DFT results

Calculations on aqueous Ga-N scission with F⁻ as the etching species (GaCl₂(H₂O)-NHGa(OH)₂(H₂O) cluster for GaN) (pathway with the entering group first bound to the metal, at 1 M etchant with 3 more explicit waters) with B3LYP-D4/C-PCM (remark: this method missed its lab check; the metal has fewer neighbors than in many solids, so may react far more easily than its film; the metal may hold too few waters; ωB97M-V's barriers on metals are below measured ones; forms with a further bridge, which can be much lower, were left out) yield a Gibbs energy rise at 25 °C (between the two points that set ωB97M-V's barrier) of 58.6 kJ/mol.
Calculations on the rupture of the Si–N linkage upon H₂F₃⁻ attack on Si(NH₂)F₂–N(SiH₃)₂ (a molecular model of silicon nitride) in aqueous media (3 additional explicit water molecules, 1 M etchant, associative mechanism) with B3LYP-D4/C-PCM (remark: this method missed its lab check; ωB97M-V's Si-N barriers are far below those from measured etch rates) yield a Gibbs energy rise at 25 °C (between the two points that set ωB97M-V's barrier) of 39.6 kJ/mol.